DFT results

Q: What does LAK on r2SCAN geometries give for an O atom (bonded to 2 Ga and 1 Zn; 3.57 Å from the defect) at interstitial H (charge +1; as a hydroxyl; nearest metals Zn at 2.4 Å, Zn at 2.4 Å, In at 2.7 Å, In at 2.7 Å and In at 2.7 Å) in a-InGaZnO₄ (low density, 5.24 g/cc) (remark: such values missed their lab check; a learned potential made the glass)?
A: The quadrupole coupling C_Q of ¹⁷O is 4.26 MHz.